formula & symmetry & functional & reflectance trough wavelength [nm] & reflectance at the dip [%] \\
\hline
tetragonal Sr2Pd4SnAs3 (strontium palladium tin arsenide) & P-4m2 & DFT (r2SCAN) & 440 & 21 \\
hexagonal BaOsH9 (barium osmium hydride) & P63/mmc & DFT (r2SCAN) & 410 & 5 \\
Hf2GaTe & Cmcm & r2SCAN+rVV10 & 440 & 38 \\
tetragonal Ba2Au4ZnGe3 (barium gold zinc germanide) & P-4m2 & DFT (r2SCAN) & 690 & 52 \\